{"formula": "GaAgZnTe₃", "sg": "#8", "xc": "r2SCAN", "calculated smallest direct gap [eV]": 0.479}
{"formula": "VNbTaN₃", "sg": "#143", "xc": "MS2", "remark": "doubtful: it includes the strain energy of another functional's geometry", "E_form [eV/atom]": -1.15}